Computed values

Within GGA-PBEsol, the band of the rock of SiH3 bonded to O (2 modes per cell) at the reacting site after the step O-H* + SiH3(NiPr2) → O-SiH3* + HNiPr2 on amorphous SiO$_{2}$ with 4.1 OH/nm² (1.5 nm² cell) (remark: not checked against measurements; one small patch, and a learned potential made the glass; the product may have lower forms; less sure, as it couples to atoms that were held; rough, from few k-points) is found to have a total in-plane IR intensity per cell (both components added) of 160 km/mol.